According to HSE06, the thenardite-type cadmium orthosilicate(001) surface (11.8 Å film) has an ionization potential of 7.68 eV. At the r2SCAN+D4 level, a nanosheet of trigonal CeH2P2O6 (P-3m1) (3 layers) shows an ionization potential of 7.01 eV. At the r²SCAN level, the rhombohedral Pb4SnS2Se3(11-20) surface (R-3m) (6.4 Å film) shows an ionization potential of 4.14 eV. At the LDA level, a slab model of the (010) surface of Ge9C (about 8 Å thick) shows an ionization potential of 4.77 eV.